Computed values

[r²SCAN] potassium silver niobium oxide (KAgNb₂O₆) in #146: magnetic moment per atom = 0.00 μB/atom
[r2SCAN+rVV10] MgCdSi2As4 in P2221: magnetic moment per atom = 0.00 μB/atom
[r2SCAN+rVV10] Si(CN₂)₂ in #81: magnetic moment per atom = 0.00 μB/atom
[r2SCAN+rVV10] barium lead antimonide (Ba₂PbSb₂) in #71: magnetic moment per atom = 0.00 μB/atom
[r²SCAN] SrSiN₂ in #14: magnetic moment per atom = 0.00 μB/atom
[r2SCAN+rVV10] barium cadmium bismuth antimonide (Ba₂Cd₂BiSb₃) in #115: magnetic moment per atom = 0.00 μB/atom
[r²SCAN] SrThN2 in R-3m: magnetic moment per atom = 0.00 μB/atom
[r²SCAN] GeSb in #225: magnetic moment per atom = 0.00 μB/atom